First-principles data

LAK + Landauer transport run on O at the Σ9 (221)[1-10] symmetric tilt grain boundary in bcc Mo, interstitial, 3.36 solute atoms per nm² (remark: the same calculation in r2SCAN missed its lab check on pure metals' clean boundaries; may not be converged) finished: segregation-induced change in GB specific resistance = 0.244 fΩ m², areal resistance = 1.19 fΩ m², average electron reflection coefficient = 57.7 %, area-normalized Landauer conductance = 0.4858 ×10¹⁵ S/m²
PBEsol + Landauer transport run on Mn segregated to the Σ11 (113)[1-10] symmetric tilt GB in face-centred cubic Cu, substituting for Cu, 1.18 solute atoms per nm² (remark: the same calculation in r2SCAN missed its lab check on pure metals' clean boundaries; what a magnetic solute adds depends strongly on the functional; may not be converged) finished: segregation-induced change in GB specific resistance = 0.0527 fΩ m², areal resistance = 0.118 fΩ m², average electron reflection coefficient = 11.8 %, area-normalized Landauer conductance = 1.002 ×10¹⁵ S/m²
r2SCAN + Landauer transport run on Sn impurity at the hcp Ru (10-11)[1-210] symmetric tilt GB, substituting for Ru, 7.6 solute atoms per nm² (remark: this method missed its lab check on pure metals' clean boundaries; may not be converged) finished: segregation-induced change in GB specific resistance = 0.983 fΩ m², areal resistance = 1.27 fΩ m², average electron reflection coefficient = 67.3 %, area-normalized Landauer conductance = 0.5310 ×10¹⁵ S/m²